DFT results

## tetragonal CaCdHg$_6$S$_8$ (space group P-42m), at 8 GPa
GLLB-SC results
mean electron effective mass: 0.12 m_e

## Zr3GeO8 (space group P-4m2)
DFT-PBEsol results
mean electron effective mass: 0.35 m_e